DFT results

LaScS₂ (P4/mmm, tetragonal); PBEsol; frequency of the lowest Γ-point optical mode (negative values denote imaginary frequencies) 99.80 cm⁻¹
Cs2GeCl5Br (I4mm), +1.6% uniaxial strain along [110]; r2SCAN; frequency of the lowest Γ-point optical mode (negative values denote imaginary frequencies) 46.56 cm⁻¹
CaSc₂Rh₃ (P4/mmm, tetragonal); HSE12s; frequency of the lowest Γ-point optical mode (negative values denote imaginary frequencies) 81.97 cm⁻¹
Na2HgBr3Cl (Cm); r2SCAN; frequency of the lowest Γ-point optical mode (negative values denote imaginary frequencies) 29.01 cm⁻¹; mean high-frequency relative permittivity 3.236; isotropically averaged refractive index n(λ → ∞) 1.799
BaNiCu₂ (R3m, rhombohedral); r2SCAN; frequency of the lowest Γ-point optical mode (negative values denote imaginary frequencies) 41.41 cm⁻¹
Sr₂AgAuO₄ (C2/m, monoclinic); PBEsol; frequency of the lowest Γ-point optical mode (negative values denote imaginary frequencies) 67.82 cm⁻¹; mean high-frequency relative permittivity 6.447; isotropically averaged refractive index n(λ → ∞) 2.539
AgInGeO₄ (I4̄, tetragonal); r2SCAN; frequency of the lowest Γ-point optical mode (negative values denote imaginary frequencies) 54.59 cm⁻¹
lead diselenide (I4/mcm, tetragonal), +1.5% uniaxial strain along [100]; optB88-vdW; frequency of the lowest Γ-point optical mode (negative values denote imaginary frequencies) -27.24 cm⁻¹
CaCd₂Zn₂Te₅ (R3m, rhombohedral), -1.5% uniaxial strain along [0001]; HSE06; frequency of the lowest Γ-point optical mode (negative values denote imaginary frequencies) 12.53 cm⁻¹
γ-indium monoselenide (R3m, rhombohedral), +1.12% shear strain between [1-100] and [11-20]; PET-OMat-S+D3(BJ) (machine-learned potential); frequency of the lowest Γ-point optical mode (negative values denote imaginary frequencies) 36.19 cm⁻¹
Rb₂H₂Te (C2/c, monoclinic), -0.8% biaxial strain in the (100) plane; r2SCAN; frequency of the lowest Γ-point optical mode (negative values denote imaginary frequencies) -57.82 cm⁻¹; mean high-frequency relative permittivity 3.266; isotropically averaged refractive index n(λ → ∞) 1.807
InGaAsSb (Cc, monoclinic); r2SCAN; frequency of the lowest Γ-point optical mode (negative values denote imaginary frequencies) 54.35 cm⁻¹
CsMgSbBr₆ (P312, trigonal), at 3 GPa; PBEsol; frequency of the lowest Γ-point optical mode (negative values denote imaginary frequencies) -30.52 cm⁻¹; mean high-frequency relative permittivity 4.150; isotropically averaged refractive index n(λ → ∞) 2.037; birefringence (ne − no) -0.103
zinc tin phosphide (R3m, rhombohedral), on the lattice of ZnSnAs2; PET-MAD-S 1.6 (machine-learned potential); frequency of the lowest Γ-point optical mode (negative values denote imaginary frequencies) 67.45 cm⁻¹
BaTiTa₂O₈ (P3̄m1, trigonal); HSE06; frequency of the lowest Γ-point optical mode (negative values denote imaginary frequencies) -27.54 cm⁻¹
HfNb₂Pt (P4₂/mmc, tetragonal); PBEsol; frequency of the lowest Γ-point optical mode (negative values denote imaginary frequencies) 84.77 cm⁻¹; phonon resistivity ρph perpendicular to c at T = 300 K 57.66 μΩ·cm; phonon-induced electrical resistivity in the c direction at 300 K 30.16 μΩ·cm; EPC constant λ 0.392; mean free path of electrons at 300 K 4.271 nm
AgHg2ScSe3S (Cm); r2SCAN; frequency of the lowest Γ-point optical mode (negative values denote imaginary frequencies) 17.97 cm⁻¹
TaNb₂Sb₃ (Imm2, orthorhombic), at 3 GPa; PBEsol; frequency of the lowest Γ-point optical mode (negative values denote imaginary frequencies) 43.40 cm⁻¹
Rh₂PtAl (P4/mmm, tetragonal); N12; frequency of the lowest Γ-point optical mode (negative values denote imaginary frequencies) 133.6 cm⁻¹
LiSnAs (P6₃mc, hexagonal); PET-MAD-S 1.6 (machine-learned potential); frequency of the lowest Γ-point optical mode (negative values denote imaginary frequencies) 54.21 cm⁻¹
CdZn₃S₄ (R3m, rhombohedral); r2SCAN; frequency of the lowest Γ-point optical mode (negative values denote imaginary frequencies) 41.48 cm⁻¹; κl,avg (300 K) 10.38 W m⁻¹ K⁻¹; κ_lat ⊥ c at 300 K 11.79 W m⁻¹ K⁻¹; κl,avg (300 K, no isotope scattering) 10.92 W m⁻¹ K⁻¹
MgLaNi₂P₂ (P3̄m1, trigonal); SevenNet-l3i5 (machine-learned potential); frequency of the lowest Γ-point optical mode (negative values denote imaginary frequencies) 99.46 cm⁻¹
CoSb2-type iridium pernitride, +2.4% uniaxial strain along [010], other dimensions held; HSE06; frequency of the lowest Γ-point optical mode (negative values denote imaginary frequencies) 179.0 cm⁻¹
Pt₃Al (Pm3̄m, cubic), -2.25% uniaxial strain along [111], other dimensions held; r2SCAN; frequency of the lowest Γ-point optical mode (negative values denote imaginary frequencies) 101.2 cm⁻¹
HfZr2Au (P4/mmm); BEEF-vdW; frequency of the lowest Γ-point optical mode (negative values denote imaginary frequencies) 71.35 cm⁻¹
ZrZnSn2 (P4/mmm); PET-OMat-S (machine-learned potential); frequency of the lowest Γ-point optical mode (negative values denote imaginary frequencies) 65.07 cm⁻¹
Al₅N₂As₃ (R3m, rhombohedral), at 3 GPa; r2SCAN; frequency of the lowest Γ-point optical mode (negative values denote imaginary frequencies) 52.88 cm⁻¹
SrMgSe₂ (R3m, rhombohedral); PET-MAD-S 1.6 (machine-learned potential); frequency of the lowest Γ-point optical mode (negative values denote imaginary frequencies) 102.2 cm⁻¹
CuAuCdGeS₃Te (P1, triclinic), at 4 GPa; HSE06; frequency of the lowest Γ-point optical mode (negative values denote imaginary frequencies) 25.95 cm⁻¹
Zr₂TaRh (P4/mmm, tetragonal); PET-OMat-S (machine-learned potential); frequency of the lowest Γ-point optical mode (negative values denote imaginary frequencies) 107.9 cm⁻¹
NaAg₃HfS₄ (P4̄3m, cubic), +2.25% shear strain between [001] and [110]; PBEsol; frequency of the lowest Γ-point optical mode (negative values denote imaginary frequencies) 42.23 cm⁻¹; mean high-frequency relative permittivity 5.266; isotropically averaged refractive index n(λ → ∞) 2.295
Be3Zn3S4Te2 (P3m1); r2SCAN; frequency of the lowest Γ-point optical mode (negative values denote imaginary frequencies) 41.45 cm⁻¹; κl,avg (300 K) 13.37 W m⁻¹ K⁻¹; κ_lat ⊥ c at 300 K 15.41 W m⁻¹ K⁻¹; κl,avg (300 K, no isotope scattering) 14.32 W m⁻¹ K⁻¹